Calculated properties

| Compound | Space group | Functional | Result |
|---|---|---|---|
| La12Ni6Au | #204 | DFT (r2SCAN) | imaginary part of the dielectric constant due to interband transitions at 0.5 eV 103; imaginary part of the dielectric constant due to interband transitions at 0.75 eV 67; imaginary part of the dielectric constant due to interband transitions at 1 eV 55; imaginary part of the dielectric constant due to interband transitions at 1.25 eV 35; imaginary part of the dielectric constant due to interband transitions at 1.5 eV 29; imaginary part of the dielectric constant due to interband transitions at 2 eV 17 |
| Co6Zn2CN | #123 | DFT (r2SCAN) | imaginary part of the dielectric constant due to interband transitions at 3 eV 9.4; imaginary part of the dielectric constant due to interband transitions at 5 eV 9.7 |
| LaAu2Ga2 | I4/mmm | DFT (r2SCAN) | imaginary part of the dielectric constant due to interband transitions at 0.5 eV 45; imaginary part of the dielectric constant due to interband transitions at 0.75 eV 33; imaginary part of the dielectric constant due to interband transitions at 1 eV 32; imaginary part of the dielectric constant due to interband transitions at 1.25 eV 22; imaginary part of the dielectric constant due to interband transitions at 1.5 eV 16; imaginary part of the dielectric constant due to interband transitions at 2 eV 15 |
| CaAg2 | #227 | DFT (r2SCAN) | imaginary part of the dielectric constant due to interband transitions at 0.5 eV 150; imaginary part of the dielectric constant due to interband transitions at 0.75 eV 42; imaginary part of the dielectric constant due to interband transitions at 1 eV 13; imaginary part of the dielectric constant due to interband transitions at 1.25 eV 6.6; imaginary part of the dielectric constant due to interband transitions at 1.5 eV 5.0; imaginary part of the dielectric constant due to interband transitions at 2 eV 3.2 |
| Y12InGa6 | #204 | DFT (r2SCAN) | imaginary part of the dielectric constant due to interband transitions at 3 eV 8.0; imaginary part of the dielectric constant due to interband transitions at 5 eV 6.7 |
| Mg2HfPd9 | #123 | DFT (r2SCAN) | imaginary part of the dielectric constant due to interband transitions at 3 eV 11; imaginary part of the dielectric constant due to interband transitions at 5 eV 6.7 |
| Pd7CuAs2 | #139 | DFT (r2SCAN) | imaginary part of the dielectric constant due to interband transitions at 3 eV 12; imaginary part of the dielectric constant due to interband transitions at 5 eV 5.2 |
| Zr3Pd2Zn | #123 | DFT (r2SCAN) | imaginary part of the dielectric constant due to interband transitions at 3 eV 7.1; imaginary part of the dielectric constant due to interband transitions at 5 eV 10 |